Simulation summary

compound, symmetry, system, functional, result
tetragonal AuTi2Zn, I4/mmm, -, PBEsol, D(E) averaged from about 0.2 eV below to about 0.2 eV above E_F 1.114 states/eV per atom; mean Fermi speed 3.867 10⁵ m/s; G_Hill 40.21 GPa; polycrystalline Young's modulus (Hill) 110.2 GPa; elastic constant C11 175.4 GPa; elastic constant C12 112.2 GPa
Rh2ZnIn, P4/mmm, on the lattice of Rh2ZnAl, r2SCAN+D3(BJ), D(E) averaged from about 0.2 eV below to about 0.2 eV above E_F 0.263 states/eV per atom; mean Fermi speed 7.236 10⁵ m/s
orthorhombic Lu2NiZn, Amm2, -, MS-B86bl, D(E) averaged from about 0.2 eV below to about 0.2 eV above E_F 0.765 states/eV per atom; mean Fermi speed 3.437 10⁵ m/s
orthorhombic Fe2IrPb4RuSr2, C222, -, HSE06, D(E) averaged from about 0.2 eV below to about 0.2 eV above E_F 0.298 states/eV per atom; spin polarization around the Fermi energy 57.03 %; largest single-site spin moment (m_max) 3.322 Bohr magnetons
cubic InRh3, Pm-3m, -, r2SCAN+SOC, D(E) averaged from about 0.2 eV below to about 0.2 eV above E_F 1.029 states/eV per atom; mean Fermi speed 3.048 10⁵ m/s
hexagonal NiSn, P63/mmc, -0.75% strain applied along the [0001] axis, WC, D(E) averaged from about 0.2 eV below to about 0.2 eV above E_F 0.510 states/eV per atom; mean Fermi speed 7.145 10⁵ m/s
tetragonal Al2MoPt, P4/mmm, (001) in-plane biaxial strain of -1%, WC, D(E) averaged from about 0.2 eV below to about 0.2 eV above E_F 0.742 states/eV per atom; mean Fermi speed 3.099 10⁵ m/s
trigonal C2N3Ta4V, P3m1, -, PBEsol, D(E) averaged from about 0.2 eV below to about 0.2 eV above E_F 0.481 states/eV per atom; G_Hill 215.3 GPa; polycrystalline Young's modulus (Hill) 530.8 GPa; elastic constant C11 611.0 GPa; elastic constant C12 197.3 GPa; elastic constant C13 132.8 GPa
RhB2, Pmmn, -, HSE06, D(E) averaged from about 0.2 eV below to about 0.2 eV above E_F 0.337 states/eV per atom
niobium indium carbide MAX phase, -, -, PBEsol, D(E) averaged from about 0.2 eV below to about 0.2 eV above E_F 0.443 states/eV per atom
trigonal C5Si3Ta2, P3m1, -0.75% strain applied along the [0001] axis, LDA, D(E) averaged from about 0.2 eV below to about 0.2 eV above E_F 0.302 states/eV per atom
LaSc3S4, Pm-3m, -1.5% biaxial strain in the (001) plane, SCAN+rVV10, D(E) averaged from about 0.2 eV below to about 0.2 eV above E_F 0.528 states/eV per atom; strain-induced change in total energy 8.630 meV/atom; mean in-plane normal stress in the tension-positive convention -4.407 GPa
cubic Fe5Nb, F-43m, under an applied pressure of 6 GPa, r2SCAN+rVV10, D(E) averaged from about 0.2 eV below to about 0.2 eV above E_F 0.646 states/eV per atom; spin polarization around the Fermi energy -34.81 %; largest single-site spin moment (m_max) 3.047 Bohr magnetons
cubic AuCs2F6Pb, Fm-3m, -, AM05+U+SOC, D(E) averaged from about 0.2 eV below to about 0.2 eV above E_F 0.220 states/eV per atom
tetragonal SiW, P4/nmm, -, r2SCAN, D(E) averaged from about 0.2 eV below to about 0.2 eV above E_F 0.217 states/eV per atom; mean Fermi speed 5.086 10⁵ m/s; ħω_p (directional average) 3.384 eV; in-plane Drude plasma frequency 3.386 eV; c-axis Drude plasma frequency 3.379 eV; orientationally averaged ρλ figure of merit 26.72 10⁻¹⁶ Ω m²
TiNb2CN2, I4mm, -, PBEsol, D(E) averaged from about 0.2 eV below to about 0.2 eV above E_F 0.411 states/eV per atom; G_Hill 185.3 GPa; polycrystalline Young's modulus (Hill) 463.8 GPa; elastic constant C11 546.0 GPa; elastic constant C12 284.8 GPa; elastic constant C13 122.6 GPa
cubic CuInZr, F-43m, cell parameters taken from ZrAuIn, PBEsol, D(E) averaged from about 0.2 eV below to about 0.2 eV above E_F 0.228 states/eV per atom; mean Fermi speed 2.493 10⁵ m/s
CuIn2, P4/nmm, on the lattice of AuIn2, r2SCAN, D(E) averaged from about 0.2 eV below to about 0.2 eV above E_F 0.409 states/eV per atom; ħω_p (directional average) 7.856 eV; in-plane Drude plasma frequency 8.028 eV; c-axis Drude plasma frequency 7.499 eV; orientationally averaged ρλ figure of merit 9.814 10⁻¹⁶ Ω m²; ρ_0λ within the basal plane 9.556 10⁻¹⁶ Ω m²
tetragonal NiPt2Ru3, P4/mmm, "(100) plane strained biaxially by +1.5%, remaining dimensions unchanged", WC, D(E) averaged from about 0.2 eV below to about 0.2 eV above E_F 1.393 states/eV per atom
monoclinic Si4TaTi, C2/m, -, r2SCAN+SOC, D(E) averaged from about 0.2 eV below to about 0.2 eV above E_F 0.454 states/eV per atom
orthorhombic Al3PtRhRu, Amm2, "(001) plane strained biaxially by +3%, remaining dimensions unchanged", r2SCAN+SOC, D(E) averaged from about 0.2 eV below to about 0.2 eV above E_F 0.228 states/eV per atom
trigonal Al3As2InN2, P3m1, (11-20) in-plane biaxial strain of -1%, HSE06, D(E) averaged from about 0.2 eV below to about 0.2 eV above E_F 0.042 states/eV per atom
trigonal Cu3Y2Zr, P-3m1, -, HSE06, D(E) averaged from about 0.2 eV below to about 0.2 eV above E_F 0.663 states/eV per atom
monoclinic Si4TaZr, Cm, -, MS2, D(E) averaged from about 0.2 eV below to about 0.2 eV above E_F 0.451 states/eV per atom